Computed values

r2SCAN meta-GGA predicts that the (100) surface of monoclinic Rh$_{6}$CoPt$_{2}$ (C2/m) (thickness t = 16.2 Å) has a density of states within about 0.2 eV of the Fermi energy of 1.254 states/eV per atom, a spin polarisation of the electronic states near the Fermi level of 0.53 % and a largest local magnetic moment (spin contribution) of 2.348 μB.
MVS gives orthorhombic TiNiAl$_{3}$ (Cmcm) a density of states within about 0.4 eV of the Fermi energy of 0.600 states/eV per atom.
r²SCAN+SOC predicts that the (110) surface of tetragonal Zr$_{5}$Rh$_{4}$Cu (P4/mmm) (thickness t = 4.6 Å) has a work function φ of 3.8 eV.
HSE06 hybrid DFT predicts that the (101) surface of tetragonal Zr$_{3}$NbPd$_{2}$ (P4/mmm) (thickness t = 12.7 Å) has a work function φ of 3.8 eV.
r²SCAN+SOC predicts that triclinic Ba$_{4}$Au$_{3}$ (P$\bar{1}$) (remark: doubtful: it includes the strain energy of another functional's geometry) has an E$_{form}$ of -0.7 eV per atom.
HSE12 gives CrTa2NbC4 (R3m) a density of states within about 0.4 eV of the Fermi energy of 0.207 states/eV per atom, a spin polarisation of the electronic states near the Fermi level of -11.94 % and a largest local magnetic moment (spin contribution) of 2.542 μB.
OFR2 predicts that an Ag-on-Mg substitution ($\mathrm{Ag_{Mg}}$) in tetragonal MgPt$_{5}$As (P4/mmm) (substituted fraction x = 1/4) has a substitutional energy of 2.9 eV.
In the lab, KTaO3 (Pm-3m) shows a band gap of 3.6 eV (perovskite). PBEsol+U gives cubic potassium tantalate a calculated largest gap near E$_{F}$ of 1.986 eV and a calculated ε(lowest unoccupied) − ε(highest occupied) of 1.986 eV.